Simulation summary

r²SCAN gives an ordered alloy formed by replacing 1 out of every 16 W atoms with Ni in tungsten (Im-3m, no. 229) (charge-neutral W15Ni cell with Pm-3m symmetry) (remark: good to about 1 Å³) a volume change per Ni atom relative to the pure host of -4.0 Å3.
LAK on r2SCAN geometries predicts that an O atom (bonded to 2 In and 1 Ga at 1.87 to 2.20 Å) in amorphous indium gallium oxide with an atomic In:Ga ratio of 2:1 (defect-free, melt-quenched sample 5) (remark: such values missed their lab check; a learned potential made the glass) has a C_Q(¹⁷O) of 3.81 MHz.
HISS gives Zn on Si's site next to interstitial Cr in diamond cubic Si (Fd-3m) (net spin 4 μB at charge 0 and 5 μB at charge -1) (remark: such values missed their lab check) a reorganization energy in charge state 0, from the optimized geometry of charge state -1 of 0.10 eV, a Huang-Rhys parameter for charge state 0, from the relaxed geometry of charge state -1 of 4.7, an effective phonon energy at charge 0, 0/-1 configuration coordinate of 21 meV, a reorganization energy in charge state -1, from the optimized geometry of charge state 0 of 0.10 eV, a Huang-Rhys parameter for charge state -1, from the relaxed geometry of charge state 0 of 4.7 and an effective phonon energy at charge -1, 0/-1 configuration coordinate of 21 meV.
r2SCAN on HSE06 geometries predicts that a Sc_C center in carbon (Fd-3m, no. 227) (charge 0, spin 1/2, about Cs symmetry, nucleus: C with 4 C at 1.52 to 1.55 Å, 2.23 Å from the atom with the most spin, mean of 2 alike) has an atomic spin population (Voronoi partitioning) of 0.030 electrons.
LAK on r2SCAN geometries gives a Zn atom (neighbours O at 1.94, 2.00, 2.05, 2.19 and 2.25 Å; nearest metal Ga at 2.75 Å; 4.49 Å from the defect) at an O vacancy (charge +1; the missing O was bonded to 2 Ga and 1 Zn; nearest metals Zn at 1.4 Å, Ga at 2.1 Å, Ga at 2.5 Å, Ga at 2.7 Å and Ga at 3.3 Å) in amorphous gallium zinc oxide with an atomic Ga:Zn ratio of 1:2 (remark: not checked against measurements; a learned potential made the glass; the isotropic part lacks core polarization; this form is never the stable one in HSE06) an isotropic ⁶⁷Zn hyperfine coupling constant of 10.9 MHz, a ⁶⁷Zn hyperfine tensor eigenvalue closest to zero of 10.1 MHz, an intermediate-magnitude principal value of the ⁶⁷Zn hyperfine tensor of 10.5 MHz and a largest-magnitude principal value of the ⁶⁷Zn hyperfine tensor of 12.1 MHz.
rev-vdW-DF2 predicts that subsurface interstitial N under the Si/Ti-terminated C54-TiSi2(131) surface (axes a < b < c, the most weakly bound atom of an adsorbed layer of 5.4 N atoms/nm² (4 per cell), with the others left on the surface, most stable site up to 2.15 Å deep) (remark: metastable, as a structure with a displaced host atom lies lower) has a h_N above the clean-surface top atomic plane of -1.40 Å, a nearest-neighbor N–Si distance of 1.77 Å, a nearest-neighbor N–Ti distance of 2.00 Å, a distance between N and its nearest N neighbour in the adsorbed layer of 2.88 Å and a Bader charge of the nitrogen atom of -2.05 e.
detailed balance with unit sticking on optB88-vdW//rev-vdW-DF2 gives Al(C2H5)2(acac) adsorbed on Al/Cu-terminated θ-CuAl2(101) (acac: acetylacetonate) (remark: the same calculation in rev-vdW-DF2 missed its lab check on binding energies) a log10(kd/s⁻¹) for desorption at 200 °C of 5.9, a log10(kd/s⁻¹) for desorption at 300 °C of 8.4 and a log10(kd/s⁻¹) for desorption at 400 °C of 10.1.
r2SCAN+rVV10 on r2SCAN geometries predicts that the recoil ejection of H3O from the surface of amorphous HfO2 with 6.7 OH per nm², then modified (added HCl: 6.7 per nm²) (kick to the intact H3O along the outward normal, no covalent anchoring, O sitting 0.41 Å lower than the highest atom, cell area 1.19 nm², 0 K) (remark: not checked against measurements; it's an ion on the surface but leaves neutral, so this includes moving an electron; a learned potential made the glass) has an unrelaxed binding energy of H3O (cost of removal as a neutral unit, all atoms fixed) of 6.82 eV.
rev-vdW-DF2 gives gaseous Al2(tBu)4(CH5N2)2 (CH5N2 has SMILES CN[NH-]) (from the crystal with space group P21/c, 4 formula units per primitive cell, hypothetical packing copied from the Ga analogue) a molecular dipole moment of 0.00 D, an average length of the Al–C bonds of 2.026 Å and an average length of the Al–N bonds of 1.999 Å.
rev-vdW-DF2 predicts that solid CB4F6O (SMILES [O+]#C[B-](B(F)F)(B(F)F)B(F)F) (P21/c molecular crystal with 8 formula units in the primitive unit cell) (remark: this method missed its lab check on differences between like compounds) has a Δ_subE_ZPE of -3.0 kJ/mol.
LAK on r2SCAN geometries predicts that a Ga atom (neighbours O at 1.90, 1.91, 1.97 and 2.05 Å; H at 1.57 Å; nearest metal Ga at 3.04 Å; 1.57 Å from the defect) at interstitial H (charge -1; as H on metal; nearest metals Ga at 1.6 Å, Ga at 2.5 Å, Ga at 3.0 Å, Ga at 3.2 Å and Ga at 3.3 Å) in amorphous Ga2O3 (a-Ga2O3) (remark: such values missed their lab check; a learned potential made the glass; usually not the lowest form at this charge; includes a lasting rearrangement of the glass) has a ⁷¹Ga quadrupole coupling C_Q (eQV_zz/h) of -20.9 MHz and an EFG tensor asymmetry of 0.18.
binary-encounter-Bethe (BEB) theory on G0W0 levels//ωB97X-D3(BJ) predicts that gaseous PMe3 (name: trimethylphosphine) (remark: not checked against measurements) has an electron energy at the peak of the ionisation cross section of 67 eV.
r²SCAN gives an In_P center in zincblende indium phosphide (M_tot = 2 μ_B at q = +2, M_tot = 3 μ_B at q = +1) (remark: the spin is unsure; such barriers missed their lab check, and real ones can be far lower) a ΔEb for hole capture, q = +1 (classical, from potential energy curves along the configuration coordinate) of 0.05 eV.
rev-vdW-DF2//r2SCAN+rVV10 predicts that the reaction Ga(Me2amd)3* → Ga vacancy + Ga(Me2amd)3(g) (Me2amd = N,N'-dimethylacetamidinate) at a top Ga atom (originally bonded to 5 F) on 5-fold site on the GaF3(01-12) surface (surface area of 2.01 nm² per cell) (remark: not checked against measurements; a state may be metastable) has an etch product desorption energy of 3.66 eV.
LAK on r2SCAN geometries gives a Ga atom (bonded to 4 O at 1.82 to 1.91 Å) (the higher in coupling of 2 such) in amorphous In-Ga oxide (In:Ga = 1:2) (defect-free, quenched sample 3) (remark: such values missed their lab check; a learned potential made the glass; the sign means little, as η is near 1) a ⁷¹Ga quadrupole coupling C_Q (eQV_zz/h) of 17.6 MHz.
DD-r2SCAN predicts that the v_N–Be_Al pair in wurtzite aluminum nitride (P63mc, no. 186) (M_tot = 0 μ_B at q = 0, M_tot = 1 μ_B at q = -1) has a (0/−) acceptor level above the valence band of 5.61 eV and a (0/−) acceptor level below the conduction band of 1.04 eV.